Task: estimate the MACE-MPA-0 (machine-learned potential) result for Th2CuAgAs2O2 (P-4m2).
Answer: energy of mixing from ThCuAsO and ThAgAsO in the P4/nmm structure 19.27 meV/atom